DFT results

According to HSE06 on r2SCAN+rVV10 geometries, polar orthorhombic (Pca21) ZrO2 with Gd on 12.5% of the cation sites and F on 6.25% of the anion sites (stress-free, one quasi-random Zr28Gd4O60F4 cell, uniform polarization reversal with the polar and spacer layers swapping roles) (remark: 4f levels left out) has a computed bandgap (at the transition state) of 5.48 eV.
At the transition-state theory on RPBE with PBEsol's prefactor level, a single Cu adatom on one layer of pseudomorphic Ru on Pt(111) (remark: not checked against measurements; the added element's arrangement is assumed) shows a hopping rate per path in the easiest direction at 25 °C of 6.2e+09 s⁻¹, a hopping rate per path in the easiest direction at 100 °C of 2.1e+10 s⁻¹ and a hopping rate per path in the easiest direction at 250 °C of 8.4e+10 s⁻¹.
At the rev-vdW-DF2 level, MoO2(ads) → MoO(ads) + O(ads) on Mo3Si(110) (Si termination, Si precoverage 14.8 nm⁻²) (1.35 nm² cell) (remark: the layer has a lower arrangement that the search missed; the saddle has no imaginary mode on a rigid slab; the surface itself rearranges; a lower path, on which other bonds change too, may exist; the barrier may be too low, as DFT didn't follow the whole path) shows a transition-state Mo–O bond length for the bond being broken of 2.96 Å, a transition-state net Bader charge of the adsorbate of -1.46 e and a ZPE correction to the forward barrier of -0.01 eV.
According to r2SCAN on rescaled PBEsol geometries, an isolated [110] nanowire with a diameter of 0.87 nm, made of cobalt metal (Co) (space group Fm-3m) (14 atoms per repeat) (remark: a lower magnetic state may have been missed) has a g(EF), electronic density of states per atom at the Fermi level of 0.755 states/(eV atom).
According to HISS, Si_db (back-bonded to two Si and one Ge) in the vicinity of the interface of a nitrided SiO2 film on Si0.75Ge0.25(110) pseudomorphic to Si (0.9 Å into the Si0.75Ge0.25 from interface 2, total charge 0, reaction: Si• + H2 → Si-H + H) (remark: one path at one site in one model; the same calculation in HSE06 missed its lab check) has an asymptotic reaction energy (separated reactants to separated products) of 1.03 eV.
According to r2SCAN+rVV10, the band of the skeletal bend at N bonded to two C and Hf (mixed with the skeletal bend at Hf bonded to three N and Si; Hf-N stretch of N bonded to two C and Hf; the lower in wavenumber of 2 such; one mode per cell) at the reacting site after the step Si-H* + Hf(NEtMe)4 → Si-Hf(NEtMe)3* + HNEtMe on H-terminated Si(100)-(2×1) (one H per dimer atom) (1.2 nm² cell) (remark: not checked against measurements; the product may have lower forms) has an infrared band strength per cell for out-of-plane polarisation of 1.7 km/mol.
At the transition-state theory on PBEsol level, a lone Fe ad-atom on Rh(110) (remark: the same calculation in r2SCAN+rVV10 missed its lab check on barriers) shows a hopping rate per path in the easiest direction at 25 °C of 58000 s⁻¹, a hopping rate per path in the easiest direction at 100 °C of 2e+06 s⁻¹, a hopping rate per path in the easiest direction at 250 °C of 1.1e+08 s⁻¹ and a hopping rate per path in the easiest direction at 400 °C of 1.1e+09 s⁻¹.
According to DFT-HSE06, Co on Hf's site in HfSiO4 (space group I41/amd) (charge -1, spin 2, about C2v symmetry, nucleus: O with 1 Si at 1.63 Å, 1 Co at 2.03 Å and 1 Hf at 2.23 Å, 2.03 Å from the atom with the most spin, mean of 2 alike) has a principal component of A(¹⁷O) with the smallest absolute value of -12.5 MHz, an oxygen-17 hyperfine interaction tensor eigenvalue with the middle absolute value of -16.0 MHz, a largest-magnitude principal value of the ¹⁷O hyperfine tensor of -22.4 MHz and a core correction A1c to the ¹⁷O Fermi-contact hyperfine coupling of 2.79 MHz.
At the PBEsol on HSE06 geometries level, a defect pair of an O-on-N substitution and Si on the N site (O_N–Si_N) in β-trisilicon tetranitride (space group P63/m) (charge -1, spin 1/2, on the N site with 3 Si at a mean 1.74 Å and the N site with 3 Si at a mean 1.74 Å, about C1 symmetry, nucleus: O with 2 Si at 1.59 to 1.66 Å, part of the defect, 2.54 Å from the atom with the most spin) shows an isotropic hyperfine interaction with the oxygen-17 nucleus of -48.6 MHz, an anisotropic part b of the ¹⁷O hyperfine interaction (A∥ = a_iso + 2b) of -7.18 MHz, a ¹⁷O NQCC of -4.21 MHz and a spin-up minus spin-down electron count in the atom's Voronoi cell of 0.070 electrons.
According to DFT-HSE06, a defect pair of a Mg-on-Al substitution and the Cu interstitial (Mg_Al–Cu_i) in sapphire (aluminum(III) oxide) (charge +1, spin 1/2, about C1 symmetry, nucleus: O with 3 Al at 1.86 to 2.04 Å, 1 Cu at 1.95 Å and 1 Mg at 2.08 Å, 1.95 Å from the atom with the most spin) has a principal component of A(¹⁷O) with the smallest absolute value of -18.1 MHz, an oxygen-17 hyperfine interaction tensor eigenvalue with the middle absolute value of -18.2 MHz, a largest-magnitude principal value of the ¹⁷O hyperfine tensor of -59.3 MHz and a core correction A1c to the ¹⁷O Fermi-contact hyperfine coupling of 10.4 MHz.
At the LAK on r2SCAN geometries level, an O atom (bonded to 1 In, 1 Ga and 1 Zn; 3.96 Å from the defect) at interstitial H (charge +1; as a hydroxyl; nearest metals Zn at 2.4 Å, Zn at 2.5 Å, Zn at 2.5 Å, In at 2.6 Å and In at 3.0 Å) in amorphous oxide with a metal composition of In:Ga:Zn = 2:1:2 (remark: such values missed their lab check; a learned potential made the glass; includes a lasting rearrangement of the glass) shows a C_Q(¹⁷O) of 4.48 MHz.
At the HSE06 on r2SCAN geometries level, an extra In atom in amorphous La2Si2O7 (mean over cells' lowest sites) (remark: not checked against measurements; a learned potential made the glass) shows an ε(3+/+) − Ev of 2.91 eV and an ε(+/0) − Ev of 4.73 eV.
According to rev-vdW-DF2, a bilayer of MoSiGeN4 (N-Si-N-Mo-N-Ge-N from the bottom) on WSi2N4 in AbBcBbA CbBaBbC stacking (sites lettered from the bottom, anions in capitals, strained to a common lattice) (remark: not checked against measurements) has an energy relative to AbBcBbA BaAcAaB stacking of 43.04 meV per unit cell, an interlayer separation measured between the facing planes of atoms of 3.128 Å, a potential step (top vacuum minus bottom vacuum) of -570.2 mV, a rigid-layer shear mode frequency of 7.8 cm-1 and an interlayer breathing mode frequency in the rigid-layer approximation of 26.5 cm-1.
According to HSE06 ΔSCF on r2SCAN geometries, a defect pair of substitutional S and substitutional Sb (S_Ge–Sb_Ge) in diamond-cubic germanium (space group Fd-3m) (at the measured lattice, charge +1, atom: Sb with 3 Ge at 2.61 to 2.62 Å and 1 S at 3.31 Å, part of the defect) (remark: such values missed their lab check, which had only other elements; one k-point can split like atoms by about 0.3 eV) has a ΔEB(Sb 3d) relative to Sb_Ge (q = +1) of -0.81 eV.
According to DFT-r2SCAN, an In atom (bonded to 6 O at 2.12 to 2.39 Å) in In-Ga-O in the amorphous phase (In:Ga at. ratio 1:2) (defect-free, quenched sample 3) (remark: such values missed their lab check, which had only other elements; a learned potential made the glass; the sign means little, as η is near 1) has a ¹¹⁵In quadrupolar coupling constant C_Q of 139 MHz and an asymmetry parameter of the nuclear quadrupole interaction of 0.99.
At the r2SCAN+rVV10 level, ZrN (100) surface, bare before adsorption, with 4.8 × 10¹⁴ Cl atoms/cm² adsorbed (0.84 nm² cell) (remark: from a provisional projection) shows a mean ICOHP of the intact Zr–N back bonds before modification, for surface Zr bonded to 1 Cl of the added atoms of -3.69 eV and a back-bond strength as mean ICOHP after modification, intact Zr–N bonds of surface Zr bonded to 1 added Cl of -3.27 eV.
According to ωB97M-V/C-PCM//B3LYP-D4, aqueous hydrolysis of the silicon–nitrogen bond by H2O in silicon nitride modeled as the Si(NH2)2(OH)-NHSiH3 cluster (2 further explicit waters, in pure water, associative path) (remark: this method missed its lab check; the change with temperature is unreliable; ωB97M-V's Si-N barriers are far below those from measured etch rates) has a decadic logarithm of the Eyring–Polanyi rate per bond in s⁻¹ at 80 °C in neat water of 0.9 and a decadic logarithm of the Eyring–Polanyi rate per bond in s⁻¹ at 160 °C in neat water of 1.4.
At the RPBE on rescaled r2SCAN geometries level, an isolated [0001] nanowire with a diameter of 0.63 nm, made of Pd2Al3 (space group P-3m1) (10 atoms per repeat, as Al6Pd4) shows a computed band gap of 0.28 eV.
At the DFT-r2SCAN level, heavily oxygen-doped 3C-SiC (F-43m, doping concentration 1.5×10²¹ cm⁻³, 3.12% Si-site substitution) (periodic array of neutral dopants, at the undoped r2SCAN lattice, site symmetry mm2, no spin-orbit coupling) (remark: not checked against measurements) shows a CBM weight on O of 1.7 % and an Ec(minority spin) − Ec(majority spin) of -0.025 eV.
According to DFT-r2SCAN, an O atom (bonded to 3 In and 1 Ga; 3.24 Å from the defect) at interstitial H (charge +1; as a hydroxyl; nearest metals Zn at 2.6 Å, Ga at 2.8 Å, In at 2.8 Å, In at 2.8 Å and Ga at 2.9 Å) in amorphous In-Ga-Zn oxide (In:Ga:Zn = 2:1:3) (remark: not checked against measurements; a learned potential made the glass; includes a lasting rearrangement of the glass; without the cell's charged background, about 0.2 eV higher per unit of positive charge; with the core hole its sign may differ) has an initial-state contribution to the O 1s binding energy shift from the average over O atoms in the defect-free film of -0.17 eV and an initial-state O 1s core-level shift (CLS) from the same atom's binding energy in the pristine structure of -0.04 eV.
At the r2SCAN+rVV10 level, polar orthorhombic Hf0.75Zr0.25O2 (space group 29) with a cation-site Ti fraction of 3.12% (stress-free, one quasi-random Hf23Zr8TiO64 cell, single domain, axis 1 the long one and 3 along the polarization as counted from fluorite) (remark: not checked against measurements) shows a piezoelectric stress constant e33 of -1.56 C/m², a piezoelectric stress constant e31 of -1.91 C/m², a piezoelectric stress constant e32 of -1.71 C/m², a piezoelectric stress constant e15 of -0.32 C/m² and a piezoelectric stress constant e24 of 0.68 C/m².
According to PBE0-D4//rev-vdW-DF2, solid Ba(C5Me5)2(C4H13N3) (C4H13N3 has SMILES NCCNCCN) (molecular crystal, space group C2/c, 4 formula units per primitive cell, an ordered model of a disordered crystal) (remark: the same calculation in rev-vdW-DF2 missed its lab check on differences between like compounds; melting and decomposition are ignored; this method overstates metal-organics' vapor pressures, on average over tenfold; a very soft mode may overstate the entropy and pressure) has a base-10 logarithm of the vapor pressure in Pa at 25 °C of -6.9, a base-10 logarithm of the vapor pressure in Pa at 225 °C of 3.1, a base-10 logarithm of the vapor pressure in Pa at 275 °C of 4.4, a base-10 logarithm of the vapor pressure in Pa at 325 °C of 5.5 and a solid–vapour equilibrium temperature at 1 Torr of 468 K.
At the RPBE//rev-vdW-DF2 level, the loss of one H atom from adsorbed CH2CC(O)O to the Ir(100) surface, leaving CHCC(O)O* and H* (remark: not checked against measurements) shows a ΔrE for separately adsorbed species of -0.15 eV.
According to DFT-r2SCAN, an Ag-on-Ga substitution (Ag_Ga) in monoclinic gallium sesquioxide (charge +2, on the Ga site with 6 O at 1.94 to 2.07 Å, atom: Ga with 4 O at 1.83 to 1.89 Å, 3.4 Å from the defect) has a ground-state q_Bader(Ga) of 1.92 e and a change in Ga Bader charge relative to the perfect crystal of 0.01 e.